First-principles data

## Ca–Ti pair (neutral atoms, isolated), most stable electronic state found within the spin-unrestricted approach
scalar-relativistic r2SCAN results
expectation value of S² (0.2 Å apart): 0.00
expectation value of S² (0.25 Å apart): 2.02
expectation value of S² (0.3 Å apart): 2.01
expectation value of S² (0.35 Å apart): 2.01
expectation value of S² (0.4 Å apart): 0.00
expectation value of S² (0.45 Å apart): 0.00

## V–Cr pair (neutral atoms, isolated), most stable electronic state found within the spin-unrestricted approach
scalar-relativistic r2SCAN results
expectation value of S² (1.8 Å apart): 2.63

## Sc–Ga pair (neutral atoms, isolated), most stable electronic state found within the spin-unrestricted approach
scalar-relativistic r2SCAN results
expectation value of S² (1.1 Å apart): 0.00
expectation value of S² (1.2 Å apart): 0.00
expectation value of S² (1.3 Å apart): 0.00
expectation value of S² (1.4 Å apart): 0.00
expectation value of S² (1.5 Å apart): 0.00
expectation value of S² (1.6 Å apart): 0.00

## V–Sr pair (neutral atoms, isolated), most stable electronic state found within the spin-unrestricted approach
scalar-relativistic r2SCAN results
expectation value of S² (2 Å apart): 8.98
expectation value of S² (2.2 Å apart): 9.15
expectation value of S² (2.4 Å apart): 9.24
expectation value of S² (2.6 Å apart): 9.30

## P–Re pair (neutral atoms, isolated), most stable electronic state found within the spin-unrestricted approach
scalar-relativistic r2SCAN results
expectation value of S² (0.6 Å apart): 0.00
expectation value of S² (0.7 Å apart): 2.01
expectation value of S² (0.8 Å apart): 2.01
expectation value of S² (0.9 Å apart): 0.00
expectation value of S² (1 Å apart): 0.00
expectation value of S² (1.1 Å apart): 0.00

## Ru–La pair (neutral atoms, isolated), most stable electronic state found within the spin-unrestricted approach
scalar-relativistic r2SCAN results
expectation value of S² (1.4 Å apart): 0.75
expectation value of S² (1.5 Å apart): 0.75
expectation value of S² (1.6 Å apart): 0.75
expectation value of S² (1.8 Å apart): 0.75
expectation value of S² (2 Å apart): 0.75

## an isolated pair of neutral Ni and Re atoms, lowest electronic state found, spin-unrestricted
scalar-relativistic r2SCAN results
expectation value of S² (0.35 Å apart): 0.76
expectation value of S² (0.4 Å apart): 0.75
expectation value of S² (0.45 Å apart): 0.76
expectation value of S² (0.5 Å apart): 3.76
expectation value of S² (0.6 Å apart): 3.76
expectation value of S² (0.7 Å apart): 3.81

## an isolated pair of neutral Fe and Mo atoms, lowest electronic state found, spin-unrestricted
scalar-relativistic r2SCAN results
expectation value of S² (0.25 Å apart): 0.00
expectation value of S² (0.3 Å apart): 0.00
expectation value of S² (0.35 Å apart): 0.00
expectation value of S² (0.4 Å apart): 0.00
expectation value of S² (0.45 Å apart): 0.00
expectation value of S² (0.5 Å apart): 0.00